compound & symmetry & case & functional & remark & result \\
\hline
VAu & P4/mmm & - & optPBE-vdW & not the ground state; doubtful & density of states within about 0.2 eV of the Fermi level 1.389 states/eV per atom; mean Fermi velocity 3.273 10⁵ m/s; shear modulus (Hill average) 54.30 GPa; Young's modulus (Hill average) 147.3 GPa; elastic constant C11 224.1 GPa; elastic constant C12 121.0 GPa \\
Co2In2Cu & R3m & - & vdW-DF2 & - & computed band gap 0.00 eV \\
Ag2Zn2AlGaTe6 & P1 & - & HSE & - & elastic Debye temperature 201.9 K \\
Mg3S2Se & P-4m2 & - & HSE & - & volume 23.8 Å³/atom \\
FeNi5 & Cmmm & - & EAM (force field) & - & volume 11.0 Å³/atom \\
Bi6Se4S2Te3 & P-1 & - & PET-MAD-S 1.6+D3(BJ) (machine-learned potential) & - & energy of formation -0.37 eV/atom \\
D022 TaAl3 & I4/mmm & - & HSE & - & density of states within about 0.2 eV of the Fermi level 0.101 states/eV per atom \\
Pd2In3 & P-3m1 & - & HSEsol & - & density of states within about 0.2 eV of the Fermi level 0.249 states/eV per atom \\
C2H4Sb4 & Cc & - & r2SCAN+rVV10 & doubtful: it includes the strain energy of another functional's geometry & energy of formation 0.18 eV/atom \\
CdBi2S4 & C2/m & - & RS-DDH & - & computed smallest direct gap 2.062 eV \\
Pb2ZnSnTe4 & R3m & - & PET-OMAD-S (machine-learned potential) & - & energy of formation -0.29 eV/atom \\
Pd9Ni2Au & P4/mmm & - & r2SCAN-L & - & net moment 0.34 μB/atom \\
Pb4MnSe2Te3 & I4mm & - & GGA-PBEsol & not the ground state & net moment 0.50 μB/atom \\
MoNbS4 & Pmmn & on the lattice of MoReS4 & mBEEF & - & density of states within about 0.4 eV of the Fermi level 0.487 states/eV per atom \\
MnCoAl4O8 & F-43m & - & LDA & not the ground state & largest spin moment on one atom 3.821 μB \\
TiSe5 & Cmcm & +1.2% biaxial strain in the (010) plane & PET-MAD-S 1.6+D3(BJ) (machine-learned potential) & - & energy relative to the unstrained cell 2.346 meV/atom; mean in-plane stress, positive in tension 1.303 GPa \\
Co2SeS & P-3m1 & - & r2SCAN+rVV10 & - & energy of formation -0.23 eV/atom \\
Sr2Cr2O5 & Pmmm & spins ferromagnetic & revTPSS & doubtful: it includes the strain energy of another functional's geometry & energy of formation -2.31 eV/atom \\
PbCd3Te4 & R3m & on the lattice of PbZn3Te4 & SCAN+rVV10 & - & mean electron mass 0.45 m_e \\
ErFeGa5 & P4/mmm & - & GGA-PBEsol & - & net moment 0.38 μB/atom \\
AlB4N5 & I-4 & - & PET-MAD-S 1.6 (machine-learned potential) & - & volume 6.7 Å³/atom \\
MgMnCoPt & P-42m & +2% biaxial strain in the (100) plane, other dimensions held & HSE & - & net moment 1.52 μB/atom \\
SnPt3Se8 & P-3m1 & - & GFN1-xTB (tight binding) & doubtful: it relaxed to a cell whose proportions differ from the given one's by over 8% & density of states within about 0.4 eV of the Fermi level 0.432 states/eV per atom \\
In4GaAs3Sb2 & Imm2 & +2.25% biaxial strain in the (010) plane & OFR2 & - & density of states within about 0.2 eV of the Fermi level 0.559 states/eV per atom \\